{"compound": "Mn at the Σ9 (114)[1-10] symmetric tilt boundary in face-centred cubic Ir", "system": "substitutional at Ir site, 0.8 solute atoms/nm²", "method": "PBEsol + Landauer transport", "remark": "the same calculation in r2SCAN missed its lab check on pure metals' clean boundaries; a lower structure may exist; what a magnetic solute adds depends strongly on the functional; may not be converged", "specific resistance added to the clean boundary's [fΩ m²]": 0.027, "specific resistance [fΩ m²]": 0.570, "mean electron reflection probability [%]": 54.0, "Landauer conductance per area [×10¹⁵ S/m²]": 0.9472}
{"compound": "Ni at the Σ9 (114)[1-10] symmetric tilt boundary in body-centred cubic W", "system": "substitutional at W site, 4.69 solute atoms/nm²", "method": "PBEsol with spin–orbit coupling + Landauer transport", "remark": "the same calculation in r2SCAN missed its lab check on pure metals' clean boundaries; the functionals differ widely on the added resistance; may not be converged", "specific resistance added to the clean boundary's [fΩ m²]": 0.17, "specific resistance [fΩ m²]": 1.77, "mean electron reflection probability [%]": 58.8, "Landauer conductance per area [×10¹⁵ S/m²]": 0.3325}